SnMo₂ZrS₈ in No. 10, P = 4 GPa; HSE06; theoretical VBM–CBM gap 0.00 eV
SiCAs₂ in No. 31; r2SCAN+D3(BJ); V/N 16.9 Å^3/atom
PbRuLa in No. 129; MS0 (remark: doubtful: it includes the strain energy of another functional's geometry); ΔH_f -0.38 eV/atom
Gd₂CuO₄ (gadolinium cuprate) in No. 139; MACE-MPA-0 (machine-learned potential); ΔH_f -2.78 eV/atom
GaFeMnMo in No. 216; PBEsol; lowest ω_opt(Γ) (< 0 if imaginary) 168.7 cm-1
LiCoSe2 in R-3m; WC; theoretical minimum vertical band gap 0.585 eV
NiRuIrMgC in No. 47; LDA; bulk modulus B 243 GPa
FeYI in No. 164; PBEsol+DMFT; maximum long-time d-shell magnetic moment in the paramagnetic phase 0.783 Bohr magnetons; largest equal-time local magnetic moment of any d shell 1.940 Bohr magnetons; quasiparticle mass enhancement 1/Z 2.009
AlCo₄Mn₂Ge in No. 166; r2SCAN; theoretical VBM–CBM gap 0.00 eV
Al5PSb4 in R3m, +1% biaxial strain in the (0001) plane; HSE06; theoretical VBM–CBM gap 0.90 eV
GaNiMgO₄ in No. 74, +1% equibiaxial strain in (100), other strain components zero; PBEsol; net magnetic moment μ 0.14 μB per atom
Mg₃Co₂Y in No. 191; r2SCAN+rVV10 (remark: doubtful: it includes the strain energy of another functional's geometry); ΔH_f 0.19 eV/atom
AuLiRb₂H₆ in No. 139, -1% uniaxial deformation along [100]; RS-DDH; theoretical minimum vertical band gap 4.681 eV
ordered TaPdAl₀.₅In₀.₅ in No. 115; r2SCAN+rVV10; theoretical minimum vertical band gap 0.499 eV
C₂H₇NS in No. 9; r2SCAN+rVV10; effective mass of electrons 1.21 mₑ
Ga₂Cu₄N in No. 141; r2SCAN; ΔH_f 0.18 eV/atom
ordered Zr₀.₅Ti₀.₅MnCo in No. 20; PBEsol; V/N 12.9 Å^3/atom
SnFe₂Ba₃O₉ in No. 164; BLYP; maximum atom-resolved spin moment 3.142 Bohr magnetons
PdRhLaSbAs in No. 129, (001) in-plane biaxial strain of -1.5%; OFR2 (remark: doubtful); density of states N(E) averaged over approximately E_F ± 0.2 eV 0.430 states/eV per atom
PbLiBr₃ in No. 221; HSE06; V/N 41.2 Å^3/atom
C22H25Br2NO2S2Pb in P-1; optB88-vdW; theoretical VBM–CBM gap 1.65 eV
ordered Cr₂Al₀.₅Ga₀.₅ in No. 129; r2SCAN; VRH Poisson's ratio 0.265; polycrystalline longitudinal sound velocity 7.210 km/s; transverse sound velocity v_t of the polycrystalline aggregate 4.076 km/s; elastic-constant Debye temperature T_D 584.7 K
ordered CaBiO₂I₀.₂₅Br₀.₇₅ in No. 8, (010) in-plane biaxial strain of -1.5%; r2SCAN; theoretical VBM–CBM gap 3.50 eV
CdHgS2 in Pna21, -1.5% biaxial strain in the (001) plane; mTASK; directional harmonic mean hole mass ⟨1/m_h*⟩⁻¹ 0.389 mₑ
Ti2SSe3 in Cm; TM (remark: doubtful: it includes the strain energy of another functional's geometry); energy difference ΔE with respect to the Pmm2 ordered configuration -4.664 meV per atom
SnMo3Se6Te2 in P3m1, at 4.5 GPa; rev-vdW-DF2; density of states N(E) averaged over approximately E_F ± 0.4 eV 0.573 states/eV per atom
AlCu₂BO₄ in No. 82; TPSS (remark: doubtful: it includes the strain energy of another functional's geometry); ΔH_f -1.71 eV/atom
ordered W₀.₅Mo₀.₅S₀.₅Se₁.₅ in No. 11, P = 1 GPa; rev-vdW-DF2; V/N 19.5 Å^3/atom
BiO₂ (bismuth tetroxide) in No. 15; r2SCAN; Hill-averaged shear modulus G_H 46.31 GPa; Young's modulus (Voigt–Reuss–Hill average) 116.8 GPa; VRH Poisson's ratio 0.262; polycrystalline longitudinal sound velocity 3.921 km/s; transverse sound velocity v_t of the polycrystalline aggregate 2.228 km/s
Be4Zn2Se5Te in P3m1; GW (G₀W₀@HSE06); theoretical VBM–CBM gap 3.47 eV
LaMn7O12 in Im-3, at 6 GPa; PBEsol+DMFT; maximum long-time d-shell magnetic moment in the paramagnetic phase 3.951 Bohr magnetons; largest equal-time local magnetic moment of any d shell 4.029 Bohr magnetons
C16H14IN3Se2 in P1; r2SCAN+rVV10; effective mass of electrons 3.51 mₑ